Compound, Case, Theory, Remark, Result
OH⁻-induced Ge–F cleavage of the [GeF4-F]⁻ anion in water, "1 M etchant, 3 more waters treated explicitly, associative channel", ωB97M-V/SMD//B3LYP-D4, this method missed its lab check; continuum solvation is poor at so high a charge, "Gibbs energy of the reactant complex relative to the separated reactants (25 °C) 37.3 kJ/mol; Gibbs energy of the first transition state relative to the separated reactants (Ge-O forms and H transfer, 25 °C) 42.1 kJ/mol; Gibbs energy of the intermediate relative to the separated reactants (adduct, 25 °C) -77.4 kJ/mol; Gibbs energy of the second transition state relative to the separated reactants (Ge-F breaks, 25 °C) -16.1 kJ/mol; Gibbs energy of the product complex relative to the separated reactants (25 °C) -53.7 kJ/mol"
H3O⁺-mediated Si–O bond hydrolysis in Si(OSiH3)2(CH3)–OSiH3 (low-k SiCOH cluster model) in aqueous solution, "1 M etchant, 3 more waters treated explicitly, associative channel", LC-ωPBE-D3(BJ)/SMD//B3LYP-D4, "this method missed its lab check; probably too high, as the hydronium must stay beside the bond", "Gibbs energy of the reactant complex relative to the separated reactants (25 °C) 45.4 kJ/mol; Gibbs energy of the first transition state relative to the separated reactants (Si-O forms and H transfer, 25 °C) 94.9 kJ/mol; Gibbs energy of the intermediate relative to the separated reactants (adduct, 25 °C) 82.7 kJ/mol; Gibbs energy of the second transition state relative to the separated reactants (Si-O breaks, 25 °C) 89.7 kJ/mol; Gibbs energy of the product complex relative to the separated reactants (25 °C) 63.0 kJ/mol"
F⁻-mediated splitting of Ge(GeH3)(SiH3)(OH)-SiH3 (SiGe model cluster) at its Ge–Si bond under aqueous conditions, "extra explicit H2O: 3, etchant: 1 mol/L, pathway: direct, no adduct", r²SCAN-D4/SMD//B3LYP-D4, this method missed its lab check, "Gibbs energy of the reactant complex relative to the separated reactants (25 °C) 21.0 kJ/mol; Gibbs energy of the intermediate relative to the separated reactants (with the bond broken and a new group on the center, 25 °C) 135.7 kJ/mol; Gibbs energy of the second transition state relative to the separated reactants (H transfer, 25 °C) 124.9 kJ/mol; Gibbs energy of the product complex relative to the separated reactants (25 °C) 36.3 kJ/mol"
reaction of B(OH)2–NHSiH3 (model compound for SiBN) with HF and the H3O⁺ ion that cleaves the B–N linkage in water, associative route in 1 M pre-associated etchant with 3 extra explicit solvent waters, PBE0-D3(BJ)/SMD//B3LYP-D4, this method missed its lab check, "Gibbs energy of the reactant complex relative to the separated reactants (25 °C) 27.0 kJ/mol; Gibbs energy of the first transition state relative to the separated reactants (B-F forms and H transfer, 25 °C) 41.0 kJ/mol; Gibbs energy of the intermediate relative to the separated reactants (adduct, 25 °C) -14.5 kJ/mol; Gibbs energy of the second transition state relative to the separated reactants (B-N breaks, 25 °C) 15.3 kJ/mol; Gibbs energy of the product complex relative to the separated reactants (25 °C) -31.6 kJ/mol"